Computed values

At the HSE06 level, the tetragonal (P42/nmc) phase of HfO₂ doped with Pr on 6.25% of cation sites, with 1.56% of the O sites vacant for charge compensation (fully relaxed Hf₃₀Pr₂O₆₃ supercell, one special quasi-random structure) (remark: not checked against measurements; the tetragonal cell is distorted, and is tetragonal only on average; the cell is held, and may deform if free) shows a ⟨ε_∞⟩ of 4.38.
According to HSE06, polar orthorhombic ZrO₂ whose cation sites are 6.25% Gd and 6.25% Sc, with 3.12% of the O sites vacant to compensate (fully relaxed Zr₂₈Gd₂Sc₂O₆₂ supercell, one special quasi-random structure) (remark: not checked against measurements; a more distorted form of the stress-free polar phase is lower) has a ⟨ε_∞⟩ of 4.56.
According to LDA, monoclinic Hf₀.₅Zr₀.₅O₂, space group P21/c, with Sc on 6.25% and Ta on 6.25% of cation sites (fully relaxed Hf₁₄Zr₁₄Sc₂Ta₂O₆₄ supercell, one special quasi-random structure) (remark: not checked against measurements) has a ⟨ε_∞⟩ of 5.20.
At the r²SCAN level, t-HfO₂ (space group P42/nmc) with 6.25% La on cation sites, 1.56% compensating V_O and 1.56% uncompensated V_O, each per O site (fully relaxed Hf₃₀La₂O₆₂ supercell, one special quasi-random structure) (remark: not checked against measurements; the tetragonal cell is distorted, and is tetragonal only on average) shows a ⟨ε_∞⟩ of 4.85.
According to PBEsol, the tetragonal (P42/nmc) phase of Hf₀.₅Zr₀.₅O₂ doped with Nd on 18.8% of cation sites, with 4.69% of the O sites vacant for charge compensation (fully relaxed Hf₁₃Zr₁₃Nd₆O₆₁ supercell, one special quasi-random structure) (remark: not checked against measurements; the tetragonal cell is distorted, and is tetragonal only on average; the cell is held, and may deform if free; nearer to cubic than to tetragonal) has a ⟨ε_∞⟩ of 5.21.
According to LDA, polar orthorhombic HfO₂ (space group Pca2_1) with 3.12% of the cations replaced by Gd and 3.12% by Ta (fully relaxed Hf₃₀GdTaO₆₄ supercell, one special quasi-random structure) (remark: not checked against measurements) has a ⟨ε_∞⟩ of 5.18.
According to r²SCAN, Nd-doped monoclinic ZrO₂ (P21/c) with Nd on 18.8% of cation sites and charge-compensating vacancies on 4.69% of O sites (fully relaxed Zr₂₆Nd₆O₆₁ supercell, one special quasi-random structure) (remark: not checked against measurements) has a ⟨ε_∞⟩ of 4.66.
At the HSE06 level, Sc/V co-doped tetragonal ZrO₂ (P42/nmc) with 3.12% Sc and 3.12% V on the cation sites (fully relaxed Zr₃₀ScVO₆₄ supercell, one special quasi-random structure) (remark: not checked against measurements) shows a ⟨ε_∞⟩ of 4.75.
At the HSE06 level, polar orthorhombic HfO₂ whose cation sites are 3.12% Gd and 3.12% Sc, with 1.56% of the O sites vacant to compensate (fully relaxed Hf₃₀GdScO₆₃ supercell, one special quasi-random structure) (remark: not checked against measurements) shows a ⟨ε_∞⟩ of 4.37.
At the PBEsol level, Hf₀.₅Zr₀.₅O₂ in the monoclinic P21/c phase with cation-site fractions of 6.25% La and 6.25% Sc and a compensating O-site vacancy fraction of 3.12% (fully relaxed Hf₁₄Zr₁₄La₂Sc₂O₆₂ supercell, one special quasi-random structure) (remark: not checked against measurements) shows a ⟨ε_∞⟩ of 5.04.
At the r²SCAN level, lanthanum–gallium co-doped tetragonal Hf₀.₅Zr₀.₅O₂ (P42/nmc), on 6.25% and 6.25% of cation sites respectively, with 3.12% of O sites vacant as compensation (fully relaxed Hf₁₄Zr₁₄La₂Ga₂O₆₂ supercell, one special quasi-random structure) (remark: not checked against measurements; the tetragonal cell is distorted, and is tetragonal only on average; the cell is held, and may deform if free) shows a ⟨ε_∞⟩ of 4.78.
According to r²SCAN, monoclinic (P21/c) ZrO2 with Sn on 37.5% of the cation sites (stress-free, one quasi-random Zr20Sn12O64 cell) (remark: not checked against measurements; the monoclinic phase is strongly distorted) has a ⟨ε_∞⟩ of 4.61.
According to r²SCAN+rVV10, tetragonal P42/nmc Hf₀.₅Zr₀.₅O₂ (polar-phase (111) in-plane lattice, ε_∥ = -2%, this phase in its lowest-energy epitaxial orientation, single quasirandom Hf₁₆Zr₁₆O₆₄ supercell) (remark: not checked against measurements; the tetragonal cell is distorted, and is tetragonal only on average) has a ⟨ε_∞⟩ of 4.79.
At the PBEsol level, the tetragonal (P42/nmc) phase of HfO₂ doped with Ca on 3.12% of cation sites, with 1.56% of the O sites vacant for charge compensation (polar-phase (111) in-plane lattice, ε_∥ = 0%, this phase in its lowest-energy epitaxial orientation, single quasirandom Hf₃₁CaO₆₃ supercell) (remark: not checked against measurements; the tetragonal cell is distorted, and is tetragonal only on average) shows a ⟨ε_∞⟩ of 5.09.
At the r²SCAN level, the tetragonal P42/nmc phase of Hf₀.₅Zr₀.₅O₂ with W substituting on 6.25% of the cation sublattice, charge-balanced by vacancies on 3.12% of the cation sites (fully relaxed Zr₁₅Hf₁₄W₂O₆₄ supercell, one special quasi-random structure) (remark: not checked against measurements; the tetragonal cell is distorted, and is tetragonal only on average) shows a ⟨ε_∞⟩ of 4.90.
According to r²SCAN+rVV10, polar orthorhombic ZrO₂ (space group Pca2_1) with 12.5% of the cations replaced by Gd and 12.5% by Nb (fully relaxed Zr₂₄Gd₄Nb₄O₆₄ supercell, one special quasi-random structure) (remark: not checked against measurements) has a ⟨ε_∞⟩ of 5.15.
At the LDA level, tetragonal P42/nmc ZrO₂ (pinned to the (001) surface mesh of the polar phase at -3% biaxial strain, own lowest-energy film orientation) (remark: not checked against measurements) shows a ⟨ε_∞⟩ of 5.59.
At the PBEsol level, tetragonal (P42/nmc) ZrO₂ with uncompensated O vacancies on 6.25% of the O sites (Zr₃₂O₆₀ supercell, zero stress) (remark: not checked against measurements) shows a ⟨ε_∞⟩ of 7.09.
At the PBEsol level, polar orthorhombic ZrO₂ whose cation sites are 6.25% Ga and 6.25% Sc, with 3.12% of the O sites vacant to compensate (fully relaxed Zr₂₈Ga₂Sc₂O₆₂ supercell, one special quasi-random structure) (remark: not checked against measurements; the polar phase is strongly distorted) shows a ⟨ε_∞⟩ of 5.35.
According to PBEsol, the tetragonal (P42/nmc) phase of HfO₂ doped with Y on 6.25% of cation sites, with 1.56% of the O sites vacant for charge compensation (polar-phase (111) in-plane lattice, ε_∥ = -3%, this phase in its lowest-energy epitaxial orientation, single quasirandom Hf₃₀Y₂O₆₃ supercell) (remark: not checked against measurements; the tetragonal cell is distorted, and is tetragonal only on average) has a ⟨ε_∞⟩ of 4.91.
At the PBEsol level, the tetragonal (P42/nmc) phase of Hf₀.₅Zr₀.₅O₂ doped with Mg on 6.25% of cation sites, with 3.12% of the O sites vacant for charge compensation (polar-phase (001) in-plane lattice, ε_∥ = -2%, this phase in its lowest-energy epitaxial orientation, single quasirandom Hf₁₅Zr₁₅Mg₂O₆₂ supercell) (remark: not checked against measurements; the tetragonal cell is distorted, and is tetragonal only on average) shows a ⟨ε_∞⟩ of 5.21.
According to LDA, tetragonal (P42/nmc) ZrO2 with Sn on 6.25% of the cation sites and uncompensated vacancies on 1.56% of the O sites (stress-free, one quasi-random Zr30Sn2O63 cell) (remark: not checked against measurements) has a ⟨ε_∞⟩ of 5.66.
At the r²SCAN+rVV10 level, monoclinic ZrO₂, space group P21/c, with La on 12.5% and Ta on 12.5% of cation sites (fully relaxed Zr₂₄La₄Ta₄O₆₄ supercell, one special quasi-random structure) (remark: not checked against measurements) shows a ⟨ε_∞⟩ of 4.98.
At the r²SCAN+rVV10 level, tetragonal (P42/nmc) HfO2 with In on 6.25% of the cation sites and compensating vacancies on 1.56% of the O sites (clamped to the polar phase's (111) plane at 0% biaxial strain, in its own lowest orientation, one quasi-random Hf30In2O63 cell) (remark: not checked against measurements; the tetragonal cell is distorted, and is tetragonal only on average) shows a ⟨ε_∞⟩ of 4.70.